Computed values

- Pca2_1 Hf0.5Zr0.5O2 (101) slab in vacuum (8 cation layers), polar axis c, Hf and Zr in alternate planes, with 1 × (O²⁻ added on the positive face and O²⁻ taken off on the negative face) per 37 Å² cell: r2SCAN+rVV10 (remark: not checked against measurements; includes the effect of the field from its faces' net charge; it may have no barrier to the lower form; only metastable) surface excess stress per side of the slab, parallel to the 5.04 Å cell axis (negative if compressive) -0.61 N/m, surface excess stress per side of the slab, at right angles to the 5.04 Å cell axis (negative if compressive) 5.15 N/m, magnitude of the excess shear force per unit length per face along the 5.04 Å cell edge 0.91 N/m